{"formula": "NiBeO2", "sg": "#156", "case": "temperature: 300, grain: 20", "xc": "Boltzmann equation in the hybrid HSE06", "mode-averaged relative phonon linewidth ⟨Γ/ω⟩ (HSE06 + BTE, 300 K) [%]": 2.95, "proportion of lattice thermal conductivity due to interband phonon tunnelling at 300 K (Boltzmann transport, HSE06) [%]": 2.19}
{"formula": "CdPbF6", "sg": "#148", "case": "temperature: 300", "xc": "Boltzmann equation in the hybrid HSE06", "remark": "relaxed again to an a axis 8% longer than its try's", "mode-averaged relative phonon linewidth ⟨Γ/ω⟩ (HSE06 + BTE, 300 K) [%]": 9.13}
{"formula": "Pb2CoTeO6", "sg": "P21/c", "case": "temperature: 300", "xc": "Boltzmann equation in the hybrid HSE06", "mode-averaged relative phonon linewidth ⟨Γ/ω⟩ (HSE06 + BTE, 300 K) [%]": 18.98}
{"formula": "Ni2ZnSeO6", "sg": "#148", "case": "temperature: 300", "xc": "Boltzmann equation in the hybrid HSE06", "mode-averaged relative phonon linewidth ⟨Γ/ω⟩ (HSE06 + BTE, 300 K) [%]": 2.18, "proportion of lattice thermal conductivity due to interband phonon tunnelling at 300 K (Boltzmann transport, HSE06) [%]": 6.49}